Ni2SSe (R-3m) was studied in PBEsol, where its crystal density equals 6.981 g/cc, its average nearest-neighbor distance equals 2.339 angstrom, its unit cell dimension a equals 3.403 angstrom, its c equals 16.25 angstrom and its mean distance between the nickel site and the 6 closest atoms equals 2.391 angstrom.
Within PBEsol, Rb2InScF6 (rubidium indium scandium fluoride) (Fm-3m) is found to have a crystal density of 3.870 g/cc, an average nearest-neighbor distance of 2.314 angstrom, a unit cell dimension a of 9.139 angstrom and a mean distance between the rubidium site and the 12 closest atoms of 3.242 angstrom.
Within PBE+D3(BJ), Nb2Se3Te (P3m1) is found to have a crystal density of 6.834 g/cc, an average nearest-neighbor distance of 2.626 angstrom, a unit cell dimension a of 3.468 angstrom, a c of 12.84 angstrom and a mean distance between the niobium site and the 6 closest atoms of 2.645 angstrom.
Within PBEsol, PbLa2ZrO6 (P21/c) is found to have a crystal density of 7.017 g/cc, an average nearest-neighbor distance of 2.200 angstrom, a unit cell dimension a of 9.568 angstrom, a b lattice parameter of 5.572 angstrom, a c of 5.968 angstrom and a conventional unit-cell parameter β of 90.63 deg.